Simulation summary

* α-cristobalite SiO2(101) surface with 4.9 single silanol groups per nm², band of the O-H stretch of OH bonded to Si (2 modes per cell) at the reacting site before the step O-H* + GaMe3 → O-GaMe2* + CH4, 1.6 nm² supercell: GGA-PBEsol mean length of the bonds involved in the stretch 0.979 Å
* H2Na2Pd (#139), structure optimized with r2SCAN: LAK + Boltzmann transport with a constant mean free path (remark: the same calculation in r2SCAN missed its lab check; so anisotropic that a polycrystal's value can lie far from the mean) 1/(e·abs(mean R_H)) at 295 K 0.0368 ×10²² cm⁻³, carrier Hall mobility normalised to a mean free path of 1 nm at 295 K 13.8 cm² V⁻¹ s⁻¹
* gaseous ZrH3, name: zirconium trihydride: ωB97X-D3(BJ) zero-point energy 0.400 eV
* bare molybdenum(110), reaction MoCl5 → MoCl4* + Cl*, in-plane cell area 1.12 nm², pressure of the gas 10 Pa: transition-state theory on optB88-vdW//r²SCAN+rVV10 (remark: r2SCAN+rVV10 missed its lab check on sticking probabilities; a lower, reacted state exists; an upper limit; no saddle was found) log10 of the reactive uptake coefficient at 250 °C 0.0
* monoclinic As2Te3, As-site Ga, at the 4i position with 6 Te nearest neighbours, average bond length 2.88 Å, with elemental reservoirs: r²SCAN+rVV10 with HSE06 band edges (remark: not checked against measurements) energy of defect formation with the Fermi level at the gap centre -0.42 eV, ground-state defect charge for E_F − E_V = E_g/2 0.00 e
* gas-phase reaction ZnMe(OEt) → ZnMe + OEt: PBE0-D3(BJ) length of the Zn-O bond to the dissociating ligand before dissociation 1.768 Å, Wiberg-Mayer bond order to the leaving group (total) 0.40, inverse compliance constant of the breaking bond 337 N/m, total Bader charge of the departing ligand in the reactant complex -0.65 e, electronic dissociation energy to unrelaxed fragments 367 kJ mol⁻¹
* gas-phase dissociation Mo(CO)(PMe3)⁺ → Mo(CO)⁺ + PMe3: ωB97M-V//ωB97X-D3(BJ) (remark: not checked against measurements; far from the other functionals) reaction energy for dissociation at 0 K 2.35 eV
* H/Si(110) surface, H-covered everywhere but the reaction site, reaction PH3(g) → PH2* + H* (dissociative adsorption) at two top atoms that surface each other across a trough (bare Si and bare Si), surface cell area 1.25 nm²: r²SCAN+rVV10 (remark: not checked against measurements) adsorption energy of the reactant before it reacts (negative values mean binding) -0.97 eV, reaction energy relative to the separated reactants -2.50 eV
* gas-phase dissociation Sn(iPr)(NMe2)3 → Sn(iPr)(NMe2)2 + NMe2: r²SCAN-D4//ωB97X-D3(BJ) (remark: not checked against measurements) 0 K bond dissociation energy 2.06 eV
* zinc-blende GaSb (F-43m), In on Ga's site, with the pure elements as reservoirs: r²SCAN+rVV10 with HSE06 band edges (remark: an unsure finite-size correction; not checked against measurements) energy of defect formation with the Fermi level at the gap centre 0.15 eV, ground-state defect charge for E_F − E_V = E_g/2 0.00 e
* layer of (001)-oriented m-HfO2 with an amorphous SiO2 underlayer, Hf atom (bonded to 8 O at 2.02 to 2.52 Å; 2.3 Å from the defect's centre; 1.1 Å into the monoclinic HfO2 from the interface) at an O vacancy (charge +2; 1.8 Å into the monoclinic HfO2 from the interface) in a stack: r²SCAN ΔSCF on HSE06 geometries (remark: atoms' shifts narrowly missed their lab check; one small model of the interface; atoms move off their sites; the frozen core made Hf's shifts 21% too large in test molecules) Hf 4f core-level shift relative to the same atom in the defect-free structure 1.28 eV
* ZrO2/SiO2 on Si(001), O atom (bonded to 2 Si at 1.64 Å with an angle of 164°; 2.4 Å into the amorphous SiO2 from the Si/SiO2 interface at the channel's upper face) in a stack: r²SCAN ΔSCF on HSE06 geometries (remark: atoms' shifts narrowly missed their lab check; one small model of the interface) O 1s core-level shift (CLS) from the average BE inside the amorphous SiO2 covering the channel's upper face 0.11 eV
* gaseous ZrCl2, name: zirconium dichloride: B2GP-PLYP-D3(BJ)//ωB97X-D3(BJ) (remark: not a one-electron transition, so may not be a spectrum's first strong band) vertical ionization energy 7.51 eV
* amorphous In-Ga-Zn oxide (In:Ga:Zn = 1:3:6), Ga atom (neighbours O at 1.82, 1.84, 1.85 and 1.89 Å; nearest metal Zn at 2.85 Å; 2.38 Å from the defect) at interstitial H (charge +1; as a hydroxyl; nearest metals Ga at 2.4 Å, Zn at 2.4 Å, Ga at 2.6 Å, In at 2.9 Å and Ga at 3.1 Å): LAK ΔSCF on r²SCAN geometries (remark: not checked against measurements; a learned potential made the glass; without the cell's charged background, about 0.2 eV higher per unit of positive charge) ΔE_B(Ga 2p) with respect to the pristine-film Ga average 0.08 eV
* clean GaN(10-10) surface, N atom (in C2H6N; bonded to 2 C, and to 2 Ga of the surface) of the adsorbed product of the step Hf(NMe2)4 → Hf(NMe2)3* + NMe2*, θ = 1.01 nm⁻²: PBEsol ΔSCF on r²SCAN+rVV10 geometries (remark: not checked against measurements; the product may have lower forms) N 1s XPS peak shift in binding energy, with N bonded to 2 C and one Hf in vapor-phase Hf(NMe2)4 set to zero 0.39 eV
* the gas-phase reaction Ru(PhEt)(tBu-dad) → Ru(PhEt) + tBu-dad, PhEt: ethylbenzene, tBu-dad: 1,4-di-tert-butyl-1,4-diazabutadiene: a collision-limit estimate on r²SCAN-D4//PBE0-D3(BJ) (remark: not checked against measurements; the functionals disagree widely; the program warned about an electronic state) upper bound on log10(k∞/s⁻¹) at 200 °C -18.0, upper bound on log10(k∞/s⁻¹) at 300 °C -11.1, upper bound on log10(k∞/s⁻¹) at 400 °C -6.2